HfNb₂MoC₄ in C2/m, #12, (010)-oriented surface, film 6.3 angstroms in thickness; r2SCAN+SOC; E_vac − EF: 3.87 eV
barium tetrafluorobromate (BaBr₂F₈) in I4̄, #82, neutral Ba vacancy defect (12-fold site), 44-atom supercell; rMS-RPBEl; computed maximum bandgap in the neighbourhood of the Fermi energy: 3.920 eV; computed HOMO-LUMO gap: 0.000 eV